Simulation summary

[HSE06 at r2SCAN's lattice] hafnium oxide (Pca2₁, orthorhombic), substitutional Si impurity at the Hf site complexed with a substitutional C impurity at the O site, charge +1, at a 4-fold site of O, C1 symmetry: C–O bond length at the defect = 1.422 Å, interatomic distance d_Si–O from the defect Si, averaged over 3 adjacent O atoms = 1.662 Å
[r2SCAN+rVV10] unpassivated diamond (100) 2×1 with symmetric dimers, C atom (in C5H7O2; bonded to O and 2 C, and to C of the surface) of reacted acetylacetone (enol) (split into C5H7O2 (on C) and H (on C)), coverage 0.99 per nm² (remark: other products may be lower): C-O bond distance = 1.47 Å, lower end of the C–C bond-length range = 1.50 Å, C-C bond length (max) = 1.57 Å, bond length from adsorbate C to surface C = 1.58 Å, height above the topmost non-hydrogen atom of the adsorbate-free surface = 1.6 Å